{"formula": "Al2GaAsSb2(010)", "sg": "Cm", "case": "6.4-Å-thick slab", "xc": "r2SCAN", "electron affinity [eV]": 4.83}
{"formula": "PtS", "sg": "P4_2/mmc", "case": "Nb on the Pt site, substituted fraction x = 1/16", "xc": "PBEsol", "remark": "doubtful", "substitution energy [eV]": 0.85}
{"formula": "Sn6AuPt2(10-10)", "sg": "P-31m", "case": "11.5-Å-thick slab", "xc": "r2SCAN", "mean distance to the nearest neighbour [Å]": 2.632, "distance between the film's outermost nuclei [Å]": 9.523, "shortest distance between two atoms [Å]": 2.592}
{"formula": "Zr3SiN(100)", "sg": "Cmcm", "case": "5.1-Å-thick slab", "xc": "MGGAC", "density of states within about 0.2 eV of the Fermi level [states/eV per atom]": 0.697}
{"formula": "RhIr3(100)", "sg": "I4/mmm", "case": "5.7-Å-thick slab", "xc": "HISS", "remark": "doubtful", "density of states within about 0.2 eV of the Fermi level [states/eV per atom]": 0.971}
{"formula": "NiPt2Fe2Mn", "sg": "P4/mmm", "xc": "PBEsol", "remark": "not the ground state", "formation energy [eV per atom]": -0.13}
{"formula": "AlAg2F5(100)", "sg": "Immm", "case": "9.2-Å-thick slab", "xc": "HSE06", "calculated band gap [eV]": 3.64}
{"formula": "Ir4BaSi4", "sg": "I4/m", "xc": "SevenNet-l3i5 (machine-learned potential)", "formation energy [eV per atom]": -0.77}
{"formula": "SnAg4Au4", "sg": "I4/mmm", "xc": "HSE06", "calculated band gap [eV]": 0.00}
{"formula": "Sr2Ba2P2O(100)", "sg": "I4/mmm", "case": "9.6-Å-thick slab", "xc": "r²SCAN+D4", "ionization energy [eV]": 2.23}
{"formula": "TaCa2Na3O6(001)", "sg": "Fddd", "case": "4.9-Å-thick slab", "xc": "HSE06", "surface energy [J/m²]": 1.08}
{"formula": "Ga4Cr2Sc(101)", "sg": "I4/mmm", "case": "7.8-Å-thick slab", "xc": "r2SCAN", "remark": "doubtful", "mean distance to the nearest neighbour [Å]": 2.529, "distance between the film's outermost nuclei [Å]": 6.735, "shortest distance between two atoms [Å]": 2.446}